Calculated properties

Task: estimate the DFT (PBEsol) result for a (001) superlattice of rutile TiO2 and SiO2 (2 and 2 cation planes in turn, stress-free, space group P21, the ideal rutile cell's axes a ≤ b) (remark: the same calculation in r2SCAN+rVV10 missed its lab check; functionals disagree on whether it's polar; the cell is polar, so this may be a frozen ferroelectric's response; undoped rutile TiO2 comes out much too soft).
Answer: soft-mode wavenumber along a 48 cm-1, soft-mode frequency along the b axis 53 cm-1, polar soft-mode frequency ωSM along c 377 cm-1, relative weight of the soft mode in the phonon part of the permittivity (E ∥ a) 0.97, soft-mode dielectric strength normalised to the sum over all polar phonons (E ∥ b) 0.96 and soft-mode dielectric strength normalised to the sum over all polar phonons (E ∥ c) 0.80

Q: What does DFT (PBEsol) give for the perovskite phase of BaTiO3 ((001) film at -2% biaxial strain, space group P4mm, pseudocubic axes a ≤ b) (remark: the same calculation in r2SCAN+rVV10 missed its lab check; the cell is polar, so this may be a frozen ferroelectric's response; r2SCAN+rVV10 missed a lab check of how strain shifts anatase's soft mode)?
A: The soft-mode wavenumber along a is 102 cm-1, the soft-mode frequency along the b axis is 102 cm-1, the polar soft-mode frequency ωSM along c is 165 cm-1, the relative weight of the soft mode in the phonon part of the permittivity (E ∥ a) is 0.99, the soft-mode dielectric strength normalised to the sum over all polar phonons (E ∥ b) is 0.99 and the soft-mode dielectric strength normalised to the sum over all polar phonons (E ∥ c) is 0.43.

Q: What does r²SCAN+rVV10 give for a rutile TiO2 supercell (8 formula units) with 1 Hf substituting for Ti ((110) film at +2% biaxial strain, space group C2/m, the ideal rutile cell's axes a ≤ b) (remark: this method missed its lab check; functionals disagree on whether it's polar; for one orientation of the dopants; its symmetry isn't settled; r2SCAN+rVV10 missed a lab check of how strain shifts anatase's soft mode; undoped rutile TiO2 comes out much too soft)?
A: The soft-mode wavenumber along a is 26 cm-1, the soft-mode frequency along the b axis is 26 cm-1, the polar soft-mode frequency ωSM along c is 14 cm-1, the relative weight of the soft mode in the phonon part of the permittivity (E ∥ a) is 0.77, the soft-mode dielectric strength normalised to the sum over all polar phonons (E ∥ b) is 0.77 and the soft-mode dielectric strength normalised to the sum over all polar phonons (E ∥ c) is 0.96.

Q: What does DFT-LDA give for a rutile TiO2 supercell (8 formula units) with 1 Hf substituting for Ti ((101) film clamped to the lattice of MoO2, space group P1, the ideal rutile cell's axes) (remark: the same calculation in r2SCAN+rVV10 missed its lab check; for one orientation of the dopants; the cell is polar, so this may be a frozen ferroelectric's response; r2SCAN+rVV10 missed a lab check of how strain shifts anatase's soft mode; undoped rutile TiO2 comes out much too soft)?
A: The soft-mode wavenumber along a is 45 cm-1, the soft-mode frequency along the b axis is 45 cm-1, the polar soft-mode frequency ωSM along c is 96 cm-1, the relative weight of the soft mode in the phonon part of the permittivity (E ∥ a) is 0.30, the soft-mode dielectric strength normalised to the sum over all polar phonons (E ∥ b) is 0.14 and the soft-mode dielectric strength normalised to the sum over all polar phonons (E ∥ c) is 0.25.

Q: What does DFT (PBEsol) give for perovskite SrTiO3 with 2 Gd for Sr and 1 Sr vacancy in 8 formula units (lowest arrangement found, stress-free, space group Pmm2, pseudocubic axes a ≤ b ≤ c) (remark: the same calculation in r2SCAN+rVV10 missed its lab check; the cell is polar, so this may be a frozen ferroelectric's response; omits the quantum motion that keeps real SrTiO3 non-polar)?
A: The soft-mode wavenumber along a is 90 cm-1, the soft-mode frequency along the b axis is 91 cm-1, the polar soft-mode frequency ωSM along c is 138 cm-1, the relative weight of the soft mode in the phonon part of the permittivity (E ∥ a) is 0.23, the soft-mode dielectric strength normalised to the sum over all polar phonons (E ∥ b) is 0.24 and the soft-mode dielectric strength normalised to the sum over all polar phonons (E ∥ c) is 0.17.

Task: estimate the DFT-LDA result for the perovskite phase of NaTaO3 (stress-free, space group Pnma, pseudocubic axes a ≤ b ≤ c) (remark: the same calculation in r2SCAN+rVV10 missed its lab check; the soft mode is very sensitive to the pseudopotentials).
Answer: soft-mode wavenumber along a 100 cm-1, soft-mode frequency along the b axis 100 cm-1, polar soft-mode frequency ωSM along c 111 cm-1, relative weight of the soft mode in the phonon part of the permittivity (E ∥ a) 0.43, soft-mode dielectric strength normalised to the sum over all polar phonons (E ∥ b) 0.43 and soft-mode dielectric strength normalised to the sum over all polar phonons (E ∥ c) 0.84

Task: estimate the r²SCAN+rVV10 result for the Ruddlesden–Popper (RP) compound Sr3Ti2O7 ((001) film at -1% biaxial strain, space group I4/mmm, the ideal Ruddlesden-Popper cell's axes a ≤ b) (remark: this method missed its lab check; r2SCAN+rVV10 missed a lab check of how strain shifts anatase's soft mode).
Answer: soft-mode wavenumber along a 153 cm-1, soft-mode frequency along the b axis 153 cm-1, polar soft-mode frequency ωSM along c 197 cm-1, relative weight of the soft mode in the phonon part of the permittivity (E ∥ a) 0.34, soft-mode dielectric strength normalised to the sum over all polar phonons (E ∥ b) 0.34 and soft-mode dielectric strength normalised to the sum over all polar phonons (E ∥ c) 0.35

Task: estimate the DFT (PBEsol) result for perovskite BaTiO3 with 7 Ba replaced by Ca in a supercell of 8 formula units (one quasi-random cell, stress-free, space group Pm, pseudocubic axes a ≤ b ≤ c) (remark: the same calculation in r2SCAN+rVV10 missed its lab check; the cell is polar, so this may be a frozen ferroelectric's response).
Answer: soft-mode wavenumber along a 56 cm-1, soft-mode frequency along the b axis 66 cm-1, polar soft-mode frequency ωSM along c 66 cm-1, relative weight of the soft mode in the phonon part of the permittivity (E ∥ a) 0.67, soft-mode dielectric strength normalised to the sum over all polar phonons (E ∥ b) 0.23 and soft-mode dielectric strength normalised to the sum over all polar phonons (E ∥ c) 0.15

Task: estimate the DFT (PBEsol) result for rock-salt MgO with 2 Be for Mg in 16 formula units (one quasi-random cell, (001) film at +2% biaxial strain, space group P1, pseudocubic axes a ≤ b) (remark: the same calculation in r2SCAN+rVV10 missed its lab check; r2SCAN+rVV10 missed a lab check of how strain shifts anatase's soft mode).
Answer: soft-mode wavenumber along a 375 cm-1, soft-mode frequency along the b axis 375 cm-1, polar soft-mode frequency ωSM along c 449 cm-1, relative weight of the soft mode in the phonon part of the permittivity (E ∥ a) 0.19, soft-mode dielectric strength normalised to the sum over all polar phonons (E ∥ b) 0.10 and soft-mode dielectric strength normalised to the sum over all polar phonons (E ∥ c) 0.11

Q: What does DFT-LDA give for the Ruddlesden–Popper (RP) compound Sr2TiO4 ((001) film at -3% biaxial strain, space group Cmce, the ideal Ruddlesden-Popper cell's axes a ≤ b) (remark: the same calculation in r2SCAN+rVV10 missed its lab check; r2SCAN+rVV10 missed a lab check of how strain shifts anatase's soft mode)?
A: The soft-mode wavenumber along a is 143 cm-1, the soft-mode frequency along the b axis is 143 cm-1, the polar soft-mode frequency ωSM along c is 235 cm-1, the relative weight of the soft mode in the phonon part of the permittivity (E ∥ a) is 0.11, the soft-mode dielectric strength normalised to the sum over all polar phonons (E ∥ b) is 0.11 and the soft-mode dielectric strength normalised to the sum over all polar phonons (E ∥ c) is 0.32.

Q: What does r²SCAN+rVV10 give for a perovskite cell of 4 SrTiO3 units with co-substitution of 1 Sr by La and 1 Ti by Al (lowest arrangement found, (001) film clamped to the lattice of SrRuO3, space group P1, pseudocubic axes a ≤ b) (remark: this method missed its lab check; for one orientation of the dopants; the cell is polar, so this may be a frozen ferroelectric's response; r2SCAN+rVV10 missed a lab check of how strain shifts anatase's soft mode; omits the quantum motion that keeps real SrTiO3 non-polar)?
A: The soft-mode wavenumber along a is 54 cm-1, the soft-mode frequency along the b axis is 37 cm-1, the polar soft-mode frequency ωSM along c is 145 cm-1, the relative weight of the soft mode in the phonon part of the permittivity (E ∥ a) is 0.29, the soft-mode dielectric strength normalised to the sum over all polar phonons (E ∥ b) is 0.17 and the soft-mode dielectric strength normalised to the sum over all polar phonons (E ∥ c) is 0.10.

Task: estimate the DFT-LDA result for Ruddlesden-Popper Ca4Zr3O10 (stress-free, space group P21/c, the ideal Ruddlesden-Popper cell's axes a ≤ b) (remark: the same calculation in r2SCAN+rVV10 missed its lab check; the Ruddlesden-Popper cell can't hold tilts that may lower it).
Answer: soft-mode wavenumber along a 205 cm-1, soft-mode frequency along the b axis 205 cm-1, polar soft-mode frequency ωSM along c 89 cm-1, relative weight of the soft mode in the phonon part of the permittivity (E ∥ a) 0.15, soft-mode dielectric strength normalised to the sum over all polar phonons (E ∥ b) 0.15 and soft-mode dielectric strength normalised to the sum over all polar phonons (E ∥ c) 0.14